r2SCAN+rVV10 run on amorphous Zn2SiO4, reaction Si-O + CH3OH → Si-OCH3 + H-O of one molecule with one Si-O bond, at one 1.65 Å bond picked as typical, with the attacked Si bonded to 4 O, and the leaving O to 1 Si and 2 Zn at angles of 90° and 161° to the bond (remark: this method missed its lab check on reaction energies; a learned potential made the glass; other bonds change too; the search is unsure in glasses with a metal; the attacked bond doesn't fully break; includes a lasting rearrangement of the glass) finished: reaction energy relative to the gas-phase molecule and the pristine glass (negative = exothermic) = 1.83 eV
RPBE//rev-vdW-DF2 run on elementary step CH3OH* → CH3O* + H* on Ru(10-15) precovered with 1.8 cyclopentadienyl groups per nm², lateral cell area: 1.69 nm² (remark: not checked against measurements) finished: reaction energy at infinite separation of the adsorbed species = -0.84 eV
optB88-vdW//rev-vdW-DF2 run on I loss from cyclo[CH(SiI2)CHCHCHCH]* to the surface, giving cyclo[CH(SiI)CHCHCHCH]* + I*, on Si/Ti-terminated Ti5Si3(0001) (remark: not checked against measurements; the surface itself rearranges; the program warned about an electronic state) finished: reaction energy at infinite separation of the adsorbed species = -1.37 eV
RPBE//rev-vdW-DF2 run on reaction Rh(CH2CHCHCH2)(Cp)* + O* → Rh(CH2CHCHCH2)* + cyclo[CH(O)CHCHCHCH]* on Rh(100) (remark: this method puts whole depositions too far uphill; an adsorbate's ring lies on the surface, and has nearly left its metal) finished: reaction energy at infinite separation of the adsorbed species = -0.31 eV
r2SCAN+rVV10 run on β-Si3N4(10-10) with surface group densities of 4.5 nm⁻² for NH2 and 4.5 nm⁻² for NH, etch step (*N)3Si(NH2) + HF(g) + H2O(g) → (*N)3SiF + H2O(g) + NH3(g) (HF replacing NH2, with H2O as the proton's relay), 1.32 nm² slab model (remark: not checked against measurements) finished: E_rxn (non-interacting products minus non-interacting reactants) = -0.97 eV, ΔE_rxn (separated reactants → separated products, best site found) = -1.13 eV, energy of the adsorbed products relative to the separated reactants = -2.05 eV
HSE06-D3(BJ)//r2SCAN+rVV10 run on (100)-(2×1) Si0.5Ge0.5 with one F on each dimer atom, etch step F(g) → F (on its neighbour Si), with none of the surface's bonds parted, though Ge-Si is stretched to 3.0 Å (the first reaction of F• near the Ge-Si back bond of (*Si)2(*SiF)GeF), near the site: one Si atom starts bonded to Si at 2.35, Ge at 2.39, Ge at 2.40, Ge at 2.40 Å, 1.22 nm² cell (remark: not checked against measurements; its electronic state is in doubt; one random arrangement of the alloy) finished: reaction energy referenced to the separated reactants = -3.20 eV
r2SCAN+rVV10//rev-vdW-DF2 run on H2O* → OH* + H* on Mo(110) precovered with 4.5 N(CH3)2/nm², lateral cell area: 1.12 nm² (remark: not checked against measurements) finished: reaction energy at infinite separation of the adsorbed species = -1.72 eV
RPBE//r2SCAN+rVV10 run on otherwise clean InN(10-10), reaction Cl* + H* → HCl(g) (recombinative desorption) at two top atoms that face each other across a trough (In-Cl and N-H), 1.61 nm² cell (remark: not checked against measurements) finished: reaction energy with products at infinite separation = 2.51 eV
optB88-vdW//rev-vdW-DF2 run on SiCl2I2(ads) → SiClI2(ads) + Cl(ads) on NiSi(010) (Ni/Si termination, b < a < c) (remark: not checked against measurements) finished: reaction energy at infinite separation of the adsorbed species = -1.35 eV
RPBE//r2SCAN+rVV10 run on GaN(0001) with three quarters of the topmost Ga atoms bearing OH and the remaining quarter bearing H2O, reaction O-H* + AlMe3 → O-AlMe2* + CH4 (first ligand exchange), lateral cell area of 1.05 nm² (remark: not checked against measurements; the polar slab has an unscreened field) finished: reaction energy with both reactants and products at infinite separation = -1.93 eV, reaction energy from separated reactants to separated products, best site found = -2.05 eV, reaction energy ΔE, separated reactants → adsorbed products (before desorption) = -1.82 eV, desorption energy of the gaseous product = -0.11 eV
rev-vdW-DF2 run on SiH3Cl* dissociating into SiH2Cl* and H* on Ru/Si-terminated RuSi (CsCl type) (110) precovered with 3.1 PF3 per square nanometre, lateral cell area: 0.97 nm² (remark: not checked against measurements; it may split as it lands) finished: reaction energy at infinite separation of the adsorbed species = -0.18 eV
RPBE//rev-vdW-DF2 run on *CH2CCHCC → *CHCCHCC + *H on NiAl(100) (Al-terminated) (remark: not checked against measurements) finished: reaction energy at infinite separation of the adsorbed species = -0.39 eV
r2SCAN+rVV10//rev-vdW-DF2 run on reaction of adsorbed cyclo[CCCH2CH2CCCH2CH2] with adsorbed O to adsorbed cyclo[CCCH2CH2CCCH2CH] and OH on Ir(100) (remark: not checked against measurements) finished: reaction energy at infinite separation of the adsorbed species = -0.32 eV
HSE06-D3(BJ)//r2SCAN+rVV10 run on α-cristobalite SiO2(101) terminated by 4.9 non-geminal single silanol groups per nm², reaction O-H* + Ni(iPr-amd)2 → O-Ni(iPr-amd)* + HiPr-amd (first ligand exchange; iPr-amd = N,N'-diisopropylacetamidinato), lateral cell area of 1.63 nm² (remark: not checked against measurements; the path was followed in a higher electronic state) finished: reaction energy ΔE, separated reactants → adsorbed products (before desorption) = -1.70 eV, desorption energy of the gaseous product = 1.25 eV
rev-vdW-DF2//r2SCAN+rVV10 run on Ge(111) with a monolayer of H (one on each outermost Ge atom), etch step (*Ge)GeH(OH)2 → *GeH + Ge(OH)2(g) (Ge(OH)2 leaving), 1.25 nm² slab model (remark: not checked against measurements) finished: ΔE to the adsorbed products, before desorption = 0.43 eV
rev-vdW-DF2 run on reaction H2O* + O* → 2 OH* on Al/Co-terminated CoAl(110) precovered with 6.6 AlCl per nm², lateral cell area: 0.91 nm² (remark: not checked against measurements; an adsorbed state may be short-lived) finished: reaction energy at infinite separation of the adsorbed species = -0.35 eV
optB88-vdW//rev-vdW-DF2 run on SiCl3N(CH3)2* → N(CH3)2* + SiCl3* on HfSi(210) (Si-term., b < c < a) (remark: not checked against measurements) finished: reaction energy at infinite separation of the adsorbed species = -1.27 eV
optB88-vdW//rev-vdW-DF2 run on surface reaction Hf(NH2)Br4_ads → Hf(NH2)Br3_ads + Br_ads on HfN(100), Hf/N termination (remark: this method puts whole depositions too far uphill) finished: reaction energy at infinite separation of the adsorbed species = -0.63 eV
r2SCAN+rVV10 run on organosilicate glass (SiCOH) with one methyl group to each Si (modelled as Si22C22O33H66), reaction Si-O + H2S → Si-SH + H-O of one molecule with one Si-O bond, at one 1.62 Å bond picked as typical, with the attacked Si bonded to 3 O and 1 C, and the leaving O to 2 Si at an angle of 148° to the bond (remark: this method missed its lab check on reaction energies; the glass is a bond-switching model) finished: reaction energy relative to the gas-phase molecule and the pristine glass (negative = exothermic) = 0.80 eV
r2SCAN+rVV10 run on amorphous Si2N2O with 1.7 NH2, 3.4 OH and 3.4 NH per nm², reaction NH2* + N2H4 → NHNH2* + NH3 (surface group's replacement), 1.18 nm² cell (remark: not checked against measurements; its edge-sharing tetrahedra may be unusually reactive; one patch of a glass that a learned potential made) finished: E_rxn (non-interacting reactants to non-interacting products) = -0.09 eV, ΔE (separated reactants → adsorbed products, before desorption) = -0.61 eV, desorption energy of the gas-phase product = 0.52 eV
ωB97M-V//r2SCAN+rVV10 run on clean (0001)-oriented α-Al2O3 slab, ligand transfer O* + COCl2 → O-COCl* + Cl*, which hands Cl to a top Al atom (originally bonded to 3 O), A = 1.37 nm² per surface cell (remark: not checked against measurements; includes a rearrangement of the surface) finished: reaction energy referenced to the separated reactants = -2.46 eV
rev-vdW-DF2 run on AlHCl2* → AlCl2* + H* over the clean Al-terminated D023-ZrAl3(110) surface (remark: this method puts whole depositions too far uphill) finished: reaction energy at infinite separation of the adsorbed species = 0.14 eV
optB88-vdW//rev-vdW-DF2 run on SiH3Cl* → SiH2Cl* + H* on the Si-terminated TaSi2(10-12) surface with 3.9 N(CH3)2/nm² preadsorbed, lateral cell area: 1.53 nm² (remark: not checked against measurements; a pose with a barely broken bond is lower; an adsorbed state may be short-lived; the surface itself rearranges; the layer rearranges into a higher form than its reference, and a lower one may exist) finished: reaction energy at infinite separation of the adsorbed species = -0.31 eV
rev-vdW-DF2 run on surface reaction Al(CH3)3(ads) + Ti(CH3)Cl3(ads) → Al(CH3)3Cl(ads) + Ti(CH3)Cl2(ads) on Al-terminated Al3Ti(110) (remark: this method puts whole depositions too far uphill) finished: reaction energy at infinite separation of the adsorbed species = 0.66 eV